DFT results

InLuMg2Y2 (space group P-3m1, no. 164), -0.75% biaxial strain in the (0001) plane / DFT (PBEsol) (remark: without LO-TO splitting) / highest phonon wavenumber at q = 0 (without LO–TO splitting) 237 cm-1
ordered In0.2Ga0.2Al0.6P (space group Imm2, no. 44), +1% biaxial strain in the (001) plane, other dimensions held / DFT (PBEsol) (remark: without LO-TO splitting) / highest phonon wavenumber at q = 0 (without LO–TO splitting) 449 cm-1